Nb3Ru (Fm-3m)
functional: mBEEF
near-Fermi-level density of states (DOS, window half-width ≈ 0.2 eV): 0.580 states/eV per atom
average Fermi velocity: 5.463 10⁵ m/s

KO8 (I4mm)
functional: PBEsol
near-Fermi-level density of states (DOS, window half-width ≈ 0.2 eV): 0.432 states/eV per atom

MnCo5Pt2 (I4/mmm)
functional: r2SCAN
near-Fermi-level density of states (DOS, window half-width ≈ 0.2 eV): 0.535 states/eV per atom
spin polarization near EF: -46.68 %
largest on-site spin moment: 3.736 Bohr magnetons

Rh2ZnIn (P4/mmm), cell parameters taken from Rh2ZnAl
functional: r2SCAN+D3(BJ)
near-Fermi-level density of states (DOS, window half-width ≈ 0.2 eV): 0.263 states/eV per atom
average Fermi velocity: 7.236 10⁵ m/s

PtCu2Al2 (P3m1)
functional: TASK
near-Fermi-level density of states (DOS, window half-width ≈ 0.2 eV): 0.284 states/eV per atom

MnOsSi4 (P4/mmm)
functional: TASK
near-Fermi-level density of states (DOS, window half-width ≈ 0.2 eV): 0.326 states/eV per atom

Rh2Ru (Immm), cell parameters taken from Rh2Ni
functional: PBEsol
near-Fermi-level density of states (DOS, window half-width ≈ 0.2 eV): 0.859 states/eV per atom
average Fermi velocity: 5.298 10⁵ m/s

CoNiAgIr (Pmm2), uniaxial strain ∥ [010]: +1%, transverse dimensions constant
functional: vdW-DF-cx
near-Fermi-level density of states (DOS, window half-width ≈ 0.2 eV): 1.421 states/eV per atom
average Fermi velocity: 1.991 10⁵ m/s
spin polarization near EF: -45.60 %
largest on-site spin moment: 1.649 Bohr magnetons

L12 TiRh3, +3% [001] uniaxial strain
functional: HSE06
near-Fermi-level density of states (DOS, window half-width ≈ 0.2 eV): 0.610 states/eV per atom
average Fermi velocity: 5.499 10⁵ m/s
E(ε) − E(0): 11.26 meV/atom
uniaxial stress σ (positive in tension): 8.895 GPa

Hf2Ti2CN2 (Imm2)
functional: PBEsol
near-Fermi-level density of states (DOS, window half-width ≈ 0.2 eV): 0.559 states/eV per atom
isotropic shear modulus μ (Hill approximation): 132.7 GPa
Young's modulus E in the Hill approximation: 333.4 GPa
ν_VRH: 0.256
polycrystalline longitudinal sound velocity: 6.486 km s⁻¹
vt (polycrystal): 3.713 km s⁻¹

LaTiPt2Ge2 (P-3m1), cell parameters taken from LaScPt2Ge2
functional: MS-B86bl
near-Fermi-level density of states (DOS, window half-width ≈ 0.2 eV): 0.656 states/eV per atom

FeNi7 (Fm-3m)
functional: r2SCAN
near-Fermi-level density of states (DOS, window half-width ≈ 0.2 eV): 0.869 states/eV per atom
spin polarization near EF: -71.99 %
largest on-site spin moment: 3.162 Bohr magnetons

ZrCuPdAl (F-43m), cell parameters taken from ZrIrPdAl
functional: mBEEF
near-Fermi-level density of states (DOS, window half-width ≈ 0.2 eV): 0.390 states/eV per atom
average Fermi velocity: 4.707 10⁵ m/s

delta-tungsten mononitride (P-6m2), +2% equibiaxial strain in (10-10)
functional: LDA
near-Fermi-level density of states (DOS, window half-width ≈ 0.2 eV): 0.510 states/eV per atom
average Fermi velocity: 7.161 10⁵ m/s
E(ε) − E(0): 20.87 meV/atom
direction-averaged in-plane stress σip (positive for tension): 16.30 GPa

Ti3IrCuIn3 (P-6)
functional: HSE06
near-Fermi-level density of states (DOS, window half-width ≈ 0.2 eV): 0.535 states/eV per atom

Ti3Ga5 (Pmmm)
functional: SCAN
near-Fermi-level density of states (DOS, window half-width ≈ 0.2 eV): 0.472 states/eV per atom